## Rb2NaScF6 in Fm-3m
r2SCAN meta-GGA results
per-atom electron population of the occupied Rb(4p) states: 6.0
VBM-referenced center of mass of the occupied Rb 4p partial DOS: -6.62 eV
per-atom electron population of the occupied Sc(3d) states: 1.1
VBM-referenced center of mass of the occupied Sc 3d partial DOS: -1.54 eV
per-atom electron population of the occupied F(2p) states: 5.7
VBM-referenced center of mass of the occupied F 2p partial DOS: -0.87 eV